formula & case & theory & remark & result \\
\hline
gaseous Mo(CO)5(SMe2) & name: pentacarbonyl(dimethyl sulfide)molybdenum & G0W0@ωB97X-D3(BJ)//ωB97X-D3(BJ) & not checked against measurements & electron binding energy of occupied level 7, numbered downward from the highest with degenerate levels taken together 14.1 eV; electron binding energy of occupied level 8, numbered downward from the highest with degenerate levels taken together 14.8 eV; electron binding energy of occupied level 9, numbered downward from the highest with degenerate levels taken together 15.1 eV; electron binding energy of occupied level 10, numbered downward from the highest with degenerate levels taken together 15.3 eV; electron binding energy of occupied level 11, numbered downward from the highest with degenerate levels taken together 15.3 eV; electron binding energy of occupied level 12, numbered downward from the highest with degenerate levels taken together 15.6 eV \\
gaseous SiEt3 & name: triethylsilicon & G0W0@ωB97X-D3(BJ)//ωB97X-D3(BJ) & not checked against measurements & electron binding energy of occupied level 7, numbered downward from the highest with degenerate levels taken together 13.0 eV; electron binding energy of occupied level 8, numbered downward from the highest with degenerate levels taken together 13.3 eV; electron binding energy of occupied level 9, numbered downward from the highest with degenerate levels taken together 13.6 eV; electron binding energy of occupied level 10, numbered downward from the highest with degenerate levels taken together 14.5 eV; electron binding energy of occupied level 11, numbered downward from the highest with degenerate levels taken together 15.0 eV; electron binding energy of occupied level 12, numbered downward from the highest with degenerate levels taken together 15.3 eV \\
gaseous Y(OH)(OiPr)2 & name: hydroxodiisopropoxoyttrium & G0W0@ωB97X-D3(BJ)//ωB97X-D3(BJ) & not checked against measurements & electron binding energy of occupied level 7, numbered downward from the highest with degenerate levels taken together 14.5 eV; electron binding energy of occupied level 8, numbered downward from the highest with degenerate levels taken together 15.0 eV; electron binding energy of occupied level 9, numbered downward from the highest with degenerate levels taken together 15.0 eV; electron binding energy of occupied level 10, numbered downward from the highest with degenerate levels taken together 15.4 eV; electron binding energy of occupied level 11, numbered downward from the highest with degenerate levels taken together 15.8 eV; electron binding energy of occupied level 12, numbered downward from the highest with degenerate levels taken together 18.8 eV \\
gaseous NiI & name: nickel monoiodide & G0W0@ωB97X-D3(BJ)//ωB97X-D3(BJ) & not checked against measurements & electron binding energy of occupied level 7, numbered downward from the highest with degenerate levels taken together 10.9 eV; electron binding energy of occupied level 8, numbered downward from the highest with degenerate levels taken together 11.0 eV; electron binding energy of occupied level 9, numbered downward from the highest with degenerate levels taken together 11.1 eV; electron binding energy of occupied level 10, numbered downward from the highest with degenerate levels taken together 11.5 eV; electron binding energy of occupied level 11, numbered downward from the highest with degenerate levels taken together 12.4 eV; electron binding energy of occupied level 12, numbered downward from the highest with degenerate levels taken together 20.0 eV \\
gaseous Cu(acac)(NMe3) & name: (acetylacetonato)(trimethylamine)copper & G0W0@ωB97X-D3(BJ)//ωB97X-D3(BJ) & not checked against measurements & electron binding energy of occupied level 7, numbered downward from the highest with degenerate levels taken together 10.1 eV; electron binding energy of occupied level 8, numbered downward from the highest with degenerate levels taken together 11.2 eV; electron binding energy of occupied level 9, numbered downward from the highest with degenerate levels taken together 11.6 eV; electron binding energy of occupied level 10, numbered downward from the highest with degenerate levels taken together 12.3 eV; electron binding energy of occupied level 11, numbered downward from the highest with degenerate levels taken together 13.0 eV; electron binding energy of occupied level 12, numbered downward from the highest with degenerate levels taken together 13.1 eV \\
gaseous Mo(CO)4(SMe2) & name: tetracarbonyl(dimethyl sulfide)molybdenum & G0W0@ωB97X-D3(BJ)//ωB97X-D3(BJ) & not checked against measurements & electron binding energy of occupied level 7, numbered downward from the highest with degenerate levels taken together 13.8 eV; electron binding energy of occupied level 8, numbered downward from the highest with degenerate levels taken together 14.2 eV; electron binding energy of occupied level 9, numbered downward from the highest with degenerate levels taken together 14.4 eV; electron binding energy of occupied level 10, numbered downward from the highest with degenerate levels taken together 14.7 eV; electron binding energy of occupied level 11, numbered downward from the highest with degenerate levels taken together 14.8 eV; electron binding energy of occupied level 12, numbered downward from the highest with degenerate levels taken together 15.0 eV \\
gaseous i-C3F7I & name: heptafluoro-2-iodopropane & G0W0@ωB97X-D3(BJ)//ωB97X-D3(BJ) & - & electron binding energy of occupied level 7, numbered downward from the highest with degenerate levels taken together 17.3 eV; electron binding energy of occupied level 8, numbered downward from the highest with degenerate levels taken together 17.7 eV; electron binding energy of occupied level 9, numbered downward from the highest with degenerate levels taken together 18.1 eV; electron binding energy of occupied level 10, numbered downward from the highest with degenerate levels taken together 20.0 eV \\
gaseous La(NH2)2 & name: diamidolanthanum & G0W0@ωB97X-D3(BJ)//ωB97X-D3(BJ) & not checked against measurements & electron binding energy of occupied level 7, numbered downward from the highest with degenerate levels taken together 23.8 eV; electron binding energy of occupied level 8, numbered downward from the highest with degenerate levels taken together 24.3 eV; electron binding energy of occupied level 9, numbered downward from the highest with degenerate levels taken together 25.4 eV; electron binding energy of occupied level 10, numbered downward from the highest with degenerate levels taken together 26.2 eV \\
gaseous Sc(MeCp)3 & name: tris(methylcyclopentadienyl)scandium & G0W0@ωB97X-D3(BJ)//ωB97X-D3(BJ) & not checked against measurements & electron binding energy of occupied level 7, numbered downward from the highest with degenerate levels taken together 12.5 eV; electron binding energy of occupied level 8, numbered downward from the highest with degenerate levels taken together 13.0 eV; electron binding energy of occupied level 9, numbered downward from the highest with degenerate levels taken together 13.3 eV; electron binding energy of occupied level 10, numbered downward from the highest with degenerate levels taken together 13.3 eV; electron binding energy of occupied level 11, numbered downward from the highest with degenerate levels taken together 14.4 eV; electron binding energy of occupied level 12, numbered downward from the highest with degenerate levels taken together 14.7 eV \\
gaseous AlEt2 & name: diethylaluminium & G0W0@ωB97X-D3(BJ)//ωB97X-D3(BJ) & not checked against measurements & electron binding energy of occupied level 7, numbered downward from the highest with degenerate levels taken together 12.7 eV; electron binding energy of occupied level 8, numbered downward from the highest with degenerate levels taken together 13.1 eV; electron binding energy of occupied level 9, numbered downward from the highest with degenerate levels taken together 14.5 eV; electron binding energy of occupied level 10, numbered downward from the highest with degenerate levels taken together 14.7 eV; electron binding energy of occupied level 11, numbered downward from the highest with degenerate levels taken together 15.0 eV; electron binding energy of occupied level 12, numbered downward from the highest with degenerate levels taken together 19.9 eV \\
gaseous Ru(NMe2)3 & name: tris(dimethylamido)ruthenium & G0W0@ωB97X-D3(BJ)//ωB97X-D3(BJ) & not checked against measurements & electron binding energy of occupied level 7, numbered downward from the highest with degenerate levels taken together 11.9 eV; electron binding energy of occupied level 8, numbered downward from the highest with degenerate levels taken together 12.0 eV; electron binding energy of occupied level 9, numbered downward from the highest with degenerate levels taken together 12.8 eV; electron binding energy of occupied level 10, numbered downward from the highest with degenerate levels taken together 13.5 eV; electron binding energy of occupied level 11, numbered downward from the highest with degenerate levels taken together 14.8 eV; electron binding energy of occupied level 12, numbered downward from the highest with degenerate levels taken together 15.1 eV \\
gaseous Ir(C5Me5)(cod) & name: (1,5-cyclooctadiene)(pentamethylcyclopentadienyl)iridium & G0W0@ωB97X-D3(BJ)//ωB97X-D3(BJ) & not checked against measurements & electron binding energy of occupied level 7, numbered downward from the highest with degenerate levels taken together 9.5 eV; electron binding energy of occupied level 8, numbered downward from the highest with degenerate levels taken together 9.6 eV; electron binding energy of occupied level 9, numbered downward from the highest with degenerate levels taken together 10.8 eV; electron binding energy of occupied level 10, numbered downward from the highest with degenerate levels taken together 11.8 eV; electron binding energy of occupied level 11, numbered downward from the highest with degenerate levels taken together 11.9 eV; electron binding energy of occupied level 12, numbered downward from the highest with degenerate levels taken together 12.1 eV \\